Calculated properties

r2SCAN run on Mg2Co5AlB2 [P4/mbm] finished: plasma frequency = 3.48 eV, rms Fermi velocity = 3.42 ×10⁵ m/s, resistivity times mean free path = 15.1 ×10⁻¹⁶ Ω m², lowest plasma frequency = 2.53 eV, highest plasma frequency = 4.84 eV, resistivity times mean free path along best axis = 8.10 ×10⁻¹⁶ Ω m²
r2SCAN run on Ti5MnRh6 [P2/m] finished: plasma frequency = 2.94 eV, rms Fermi velocity = 2.60 ×10⁵ m/s, resistivity times mean free path = 16.3 ×10⁻¹⁶ Ω m², lowest plasma frequency = 2.41 eV, highest plasma frequency = 3.48 eV, resistivity times mean free path along best axis = 11.8 ×10⁻¹⁶ Ω m²
r2SCAN run on ZrCo5B2 [Immm] finished: plasma frequency = 3.40 eV, rms Fermi velocity = 2.89 ×10⁵ m/s, resistivity times mean free path = 13.9 ×10⁻¹⁶ Ω m², lowest plasma frequency = 2.90 eV, highest plasma frequency = 3.75 eV, resistivity times mean free path along best axis = 11.4 ×10⁻¹⁶ Ω m²
r2SCAN run on La3Rh4Al7 [C2/m] finished: plasma frequency = 3.36 eV, rms Fermi velocity = 4.02 ×10⁵ m/s, resistivity times mean free path = 18.7 ×10⁻¹⁶ Ω m², lowest plasma frequency = 2.20 eV, highest plasma frequency = 4.37 eV, resistivity times mean free path along best axis = 11.9 ×10⁻¹⁶ Ω m²
r2SCAN run on Ni3AuAl2 [P4/mmm] finished: plasma frequency = 5.71 eV, rms Fermi velocity = 5.69 ×10⁵ m/s, resistivity times mean free path = 8.93 ×10⁻¹⁶ Ω m², lowest plasma frequency = 5.33 eV, highest plasma frequency = 5.89 eV, resistivity times mean free path along best axis = 8.40 ×10⁻¹⁶ Ω m²
r2SCAN run on Y2MnPt3Al4 [P-4m2] finished: plasma frequency = 3.02 eV, rms Fermi velocity = 3.51 ×10⁵ m/s, resistivity times mean free path = 20.3 ×10⁻¹⁶ Ω m², lowest plasma frequency = 1.88 eV, highest plasma frequency = 3.46 eV, resistivity times mean free path along best axis = 15.8 ×10⁻¹⁶ Ω m²
r2SCAN run on MgIn [Cm] finished: plasma frequency = 7.25 eV, rms Fermi velocity = 10.9 ×10⁵ m/s, resistivity times mean free path = 10.9 ×10⁻¹⁶ Ω m², lowest plasma frequency = 6.26 eV, highest plasma frequency = 7.73 eV, resistivity times mean free path along best axis = 9.72 ×10⁻¹⁶ Ω m²
r2SCAN run on ScMgAl4 [F-43m] finished: plasma frequency = 5.30 eV, rms Fermi velocity = 5.74 ×10⁵ m/s, resistivity times mean free path = 10.7 ×10⁻¹⁶ Ω m²